When a neutral Mg monovacancy (V_Mg) in Cd2 Mg1 Te4 Zn1 (I-4) (calculated in a cell of 32 atoms) is calculated with DFT-r2SCAN (remark: doubtful: the moment doesn't fit the electron count, so bands are partly filled on this k-mesh), the net spin moment of the cell is 0.558 μB and the largest spin moment on one atom is 0.050 μB.
When a Hg substitutional on Sc in a sheet of GeSc2Te4 (1 out of 8) is calculated with DFT-PBE (remark: doubtful), the work function is 5.41 eV.
We ran DFT-PBEsol on the (100) surface of Zr2CN (P4/nmm) (6.5 Å film) and found that its surface energy is 3.26 J/m².
When Cr1 S4 Ti1 (P2/m) is calculated with DFT-r2SCAN (remark: doubtful: it includes the strain energy of another functional's geometry), the formation energy is -1.10 eV per atom.
We ran DFT (LDA) on the (11-20) surface of Si2CGe (P3m1) (3.5 Å film) and found that its density of states within about 0.2 eV of the Fermi level is 0.106 states/eV per atom.
When a neutral N monovacancy (V_N) (next to 6 Ti) in N4 Ti3 W1 (P-3m1) (32-atom simulation cell, with respect to the elemental phases) is calculated with DFT (LDA), the formation energy is 4.36 eV.
We ran BLYP on Fe2ZnHgSb4 (P-3m1) and found that its density of states within about 0.4 eV of the Fermi level is 0.776 states/eV per atom, its spin polarisation near the Fermi level is -58.52 % and its largest spin moment on one atom is 1.541 μB.
When a Mo1 Si8 W3(010) slab (Immm) (d_slab = 11.8 Å) is calculated with DFT-PBE, the mean distance to the nearest neighbour is 2.567 Å, the distance between the film's outermost nuclei is 10.31 Å and the shortest distance between two atoms is 2.520 Å.
When a cubic Li2S(110) slab (d_slab = 8.1 Å) is calculated with DFT-r2SCAN, the electron affinity is 1.47 eV.
We ran DFT-r2SCAN on a Ge1 Mg1 O2(001) slab (Pnma) (d_slab = 10.1 Å) and found that its mean distance to the nearest neighbour is 1.890 Å, its distance between the film's outermost nuclei is 8.748 Å and its shortest distance between two atoms is 1.823 Å.
We ran DFT-r2SCAN on a substitutional vanadium impurity at the W site (next to 2 Ge and 8 Si) in Ge2 Mo1 Si4 W2 (Fmm2) (1/6 substitution) and found that its substitution energy is -0.34 eV.
When a WC-type NbN(11-20) slab (d_slab = 5.9 Å) is calculated with PW91 (remark: doubtful: it includes the strain energy of another functional's geometry), the surface energy is 2.80 J/m².
When Pd1 Pt1 S1 Te1 (Pmm2) is calculated with PET-OMat-S (machine-learned potential), the bulk modulus is 86 GPa.
We ran PBEsol+D3(BJ) on a neutral F monovacancy (V_F) in Cs2 F6 Ga1 Li1 (P-3m1) (30-atom simulation cell, with respect to the elemental phases) (remark: doubtful: it includes the strain energy of another functional's geometry) and found that its formation energy is 5.66 eV.
We ran MACE-MPA-0 (machine-learned potential) on Fe1 S2 Zr6 (P-62m) and found that its volume is 18.3 Å³ per atom.
When a neutral C self-interstitial (C_i) in C1 Ge7 (P3m1) (C-rich case, periodic cell with 32 atoms) is calculated with TPSS (remark: doubtful: it includes the strain energy of another functional's geometry), the formation energy is 1.10 eV.
We ran MACE-MPA-0 (machine-learned potential) on Na4SeSO8 (F222) and found that its formation energy is -1.73 eV per atom.
When the (11-20) surface of AuCuSn2 (P-3m1) (6.5 Å film) is calculated with MACE-MPA-0 (machine-learned potential), the surface energy is 0.61 J/m².
When Al2InGaN3As (Amm2) is calculated with r2SCAN+rVV10, the theoretical band gap is 0.00 eV.
We ran DFT-PBE on Al1 As1 Ti2 (Imm2) and found that its formation energy is -0.50 eV per atom.
When Na3Cl2I (P-3m1) is calculated with PET-OMAD-S+D3(BJ) (machine-learned potential), the lowest optical phonon at the zone centre (negative if imaginary) is 68.98 cm⁻¹.
When As2 W1 (C2/m) is calculated with DFT-PBEsol (remark: doubtful: it includes the strain energy of another functional's geometry), the formation energy is -0.05 eV per atom.
We ran DFT-PBE on an Al2 Ga1(001) slab (I4/mmm) (d_slab = 11.7 Å) and found that its surface energy is 0.92 J/m².
When a 2D form of Bi1 Sb1 Te3 (C2/m) (1L) is calculated with vdW-DF2, the electron affinity is 4.24 eV.